NaLiBe2P2 [P-3m1], neutral Na vacancy, 54-atom cell, from the pure elements by PBEsol+D3(BJ) (remark: doubtful: it includes the strain energy of another functional's geometry) → formation enthalpy 2.65 eV
Ba2Ta5O9 [P4/mmm], neutral Ta vacancy (6-fold site), 32-atom cell, from the pure elements by r2SCAN-L (remark: doubtful: it includes the strain energy of another functional's geometry) → formation enthalpy 4.52 eV
Ti5O [C2/c], neutral O-site vacancy (VO), Ti-rich limit, 36-atom supercell by DFT (r2SCAN) → formation enthalpy 0.09 eV
LiRbTe [P4/nmm], neutral O in an interstitial position (O_i), 48-atom simulation cell, with respect to the elemental phases by r2SCAN+D3(BJ) → formation enthalpy -1.17 eV
Ti3MgC [Pm-3m], neutral Mg-on-Ti antisite (MgTi), 40-atom simulation cell, with respect to the elemental phases by PET-OMat-S (machine-learned potential) → formation enthalpy 1.36 eV
Hf2TiNi4Ge4 [Immm], neutral Hf vacancy, 33-atom cell, from the pure elements by optB88-vdW (remark: doubtful: it includes the strain energy of another functional's geometry) → formation enthalpy 3.27 eV
Zr2Ti3NbN6 [P3m1], neutral Ti-on-Nb antisite, 48-atom cell, from the pure elements by MS0 (remark: doubtful: it includes the strain energy of another functional's geometry) → formation enthalpy -1.68 eV
Cs3CdH5 [I4/mcm], neutral Cd vacancy, 36-atom cell, from the pure elements by DFT (LDA) (remark: doubtful: it includes the strain energy of another functional's geometry) → formation enthalpy 1.42 eV